ωB97M-V/SMD//B3LYP-D4 with no outer waters gives the aqueous [Ru(C$_{5}$H$_{7}$O$_{2}$)(OH)$_{3}$(H$_{2}$O)] complex (octahedral, triplet, ligand bound by 2 carbonyl O; ligand, in any protonation state: acetylacetonate) a Ru IAO atomic charge of 1.65 e, an intrinsic atomic orbital charge on the acetylacetonate ligand of -0.35 e, a ⟨q$_{IAO}$⟩ of the OH ligands of -0.50 e, a net charge on the water ligand from IAO population analysis of 0.20 e, a most positive H atomic charge (IAO) of 0.444 e and a Ru spin population of 1.60.